{"formula": "magnesium mercury sulfide MgHg2S3", "sg": "Cm", "case": "Cm configuration", "xc": "HSE06", "E − E(Cc ordering) [meV/atom]": 2.017}
{"formula": "CuInSeS", "sg": "P1", "case": "P1 ordered phase, 58% dissimilar pairs", "xc": "HSE06", "remark": "doubtful: it includes the strain energy of another functional's geometry", "E − E(Cc ordering) [meV/atom]": 36.81}
{"formula": "Cu2SiS3", "sg": "Imm2", "xc": "r2SCAN", "E − E(Cc ordering) [meV/atom]": 11.54}
{"formula": "magnesium zinc telluride MgZn2Te3", "sg": "Cm", "xc": "PBEsol", "E − E(Cc ordering) [meV/atom]": 4.871}
{"formula": "CdGePAs", "sg": "Pc", "xc": "LDA", "remark": "doubtful: it includes the strain energy of another functional's geometry", "E − E(Cc ordering) [meV/atom]": 2.084}
{"formula": "Cu2SiTe3", "sg": "Cm", "case": "Cm order", "xc": "LDA", "remark": "doubtful: it includes the strain energy of another functional's geometry", "E − E(Cc ordering) [meV/atom]": 66.76}